Crystal & Symmetry & Case & Method & Remark & Formation energy [eV per atom] & lab value \\
\hline
SnPtS$_2$Se$_2$ & P2/m, No. 10 & 2D form, layer number N = 1 & PET-OMat-S+D3(BJ) (machine-learned potential) & - & -0.36 & - \\
Pd$_3$IrPt$_2$Ge$_3$ & Pm, No. 6 & - & GGA-PBEsol & - & -0.40 & - \\
CuPt-ordered In$_2$PAs & - & - & PET-MAD-S 1.6 (machine-learned potential) & - & -0.37 & - \\
Cu$_4$Al$_3$ & C2/m, No. 12 & - & PET-OMAD-S (machine-learned potential) & - & -0.18 & - \\
AsPNb$_2$O$_8$ & Pc, No. 7 & - & GGA-PBE & doubtful: it includes the strain energy of another functional's geometry & -2.06 & - \\
WTe2 & Pmn21 & - & r2SCAN+rVV10 & doubtful: it includes the strain energy of another functional's geometry & -0.10 & formation enthalpy -38 kJ/mol, or -0.131 eV/atom (single crystal, 298.15 K, fluorine combustion calorimetry) \\
WRuO$_4$ & Cmmm, No. 65 & - & GGA-PBEsol & - & -1.59 & - \\
In$_3$PAsSb & Imm2, No. 44 & - & SCAN & doubtful: it includes the strain energy of another functional's geometry & -0.24 & - \\
Hf$_2$ZrSnO$_8$ & Pmmm, No. 47 & - & r2SCAN+rVV10 & doubtful: it includes the strain energy of another functional's geometry & -3.41 & - \\
IrSbS & Pmn21 & - & revPBE & - & -0.32 & - \\
Pb4Hf2TiSnO12 & Imm2 & - & MACE-MPA-0 (machine-learned potential) & - & -2.36 & - \\
chalcopyrite CdSnAs2 & I-42d & - & LDA & - & -0.09 & formation enthalpy -60.7 kJ/mol \\